Computed values

Crystal & Space group & Case & Method & Remark & Result \\
\hline
OH- and H-passivated Si(100)-(2×1) with one of each on every dimer and the OH groups lined up on a single side of the row & - & reaction OH* + aniline → NHPh* + H2O, 1.18 nm² supercell & r2SCAN+rVV10 & - & final-state (FS) bond length of the new Si–N bond 1.76 Å \\
o-HfO2 & Pca21 & Cu_i, at the lowest point of the migration energy curve & DFT-PBEsol & the supercell may bias an open shell's anisotropy; not checked against measurements & P_min (q = +2, E_F at VBM), lowest principal value of the elastic dipole tensor P_ij (P > 0 for expansion) 9.5 eV; P_2 (principal elastic dipole components ordered P_1 ≤ P_2 ≤ P_3, positive = expansive), q = +2, E_F = E_VBM 10.5 eV; highest elastic dipole principal value for the defect with charge +2, Fermi level at the top of the valence band (expansion positive) 20.9 eV \\
LaMgAg intermetallic & P-62m & r2SCAN-optimized geometry & PBEsol + Boltzmann transport with a constant mean free path & the same calculation in r2SCAN missed its lab check & apparent Hall density at T = 295 K based on the magnitude of the average R_H 3.08 ×10²² cm⁻³; μ_H(295 K) per nm of mean free path 1.20 cm2/V·s \\
cobalt silicide (CoSi2) & Fm-3m & In_Si & RPBE + defect scattering theory & not checked against measurements & dρ_0/dc (c → 0) 3.25 μΩ cm per at.% \\
gas-phase EI fragmentation pathway MgCl(SH) + e⁻ → Mg(SH) + Cl⁺ + 2e⁻ & - & - & B2GP-PLYP-D3(BJ)//ωB97X-D3(BJ) & not checked against measurements & thermochemical onset at 0 K 17.57 eV \\
LaZn5 intermetallic & P6/mmm & r2SCAN-optimized geometry & LAK & - & specific Sharvin conductance, (0001) plane 0.452 ×10¹⁵ S/m²; specific Sharvin conductance, (10-10) plane 0.373 ×10¹⁵ S/m²; specific Sharvin conductance, (11-20) plane 0.383 ×10¹⁵ S/m²; specific Sharvin conductance, (10-11) plane 0.454 ×10¹⁵ S/m² \\
GaAs(110), with one OH on each top Ga and one H on each top As & - & Cl atom (in Cl3Hf; bonded to Hf; Cl-Hf 2.36 Å) of the adsorbed product of the step O-H* + HfCl4 → O-HfCl3* + HCl, coverage 0.74 per nm² & PBEsol ΔSCF on r2SCAN+rVV10 geometries & not checked against measurements; the surface is metastable, as it has a lower form; the product may have lower forms & Cl 2p3/2 CLS vs. Hf-bonded Cl in gas-phase HfCl4 -3.02 eV \\
substitutional Si on the Al site at the 180° domain wall lying in the (10-10) plane of wurtzite AlN & - & zigzag IDB*, defect charge +1 e, 1 defect/185 Å² of domain wall & LDA on r2SCAN+rVV10 geometries & not checked against measurements; uncorrected for its images' field, which can attract the wall & energy of attraction between the defect and the domain wall (negative if they repel) 0.095 eV; absolute energy difference between the two domains 0.000 eV \\